[PET-OMat-S (machine-learned potential)] AlFe₂Sc₂ (#71): bulk modulus K = 104 GPa
[MACE-MPA-0 (machine-learned potential)] Ga₂TeS (#123): bulk modulus K = 55 GPa
[LDA] CuAu-type IrNb: bulk modulus K = 301 GPa; vs experiment: bulk modulus 301 GPa (CuAu type)
[PBEsol] PdSiSe (#29), on the lattice of PdSiS: bulk modulus K = 190 GPa
[HSE06] Nb₅Ta₄ (#164): bulk modulus K = 192 GPa
[Stillinger-Weber (force field)] Cd₂HgS₂Se (#156): bulk modulus K = 59 GPa
[EAM (force field)] Pd₃Pt₂Fe₃ (#115): bulk modulus K = 215 GPa
[r²SCAN] Cd₈IrCu₃ (#221): bulk modulus K = 71 GPa
[SevenNet-l3i5 (machine-learned potential)] SnAg₄Sb (#99): bulk modulus K = 68 GPa
[PET-OMat-S (machine-learned potential)] CuHg2GaSe3S (Cm): bulk modulus K = 51 GPa
[r²SCAN] Ir₃TiY₂ (#123): bulk modulus K = 163 GPa
[HSE06] Ga₃Nb₂Ti (#65): bulk modulus K = 150 GPa